Computed values

amorphous phase of In-Ga-Zn-O with 1:2:1 cation stoichiometry, O atom (bonded to 2 Ga and 1 Zn; 3.84 Å from the defect) at an O vacancy (charge +2; the missing O was bonded to 2 In, 1 Ga and 1 Zn; nearest metals Ga at 2.1 Å, In at 2.3 Å, Zn at 2.6 Å, In at 3.1 Å and Zn at 3.3 Å) by HSE06 on r2SCAN geometries (remark: such values missed their lab check; a learned potential made the glass; the sign means little, as η is near 1) => C_Q(¹⁷O) -5.01 MHz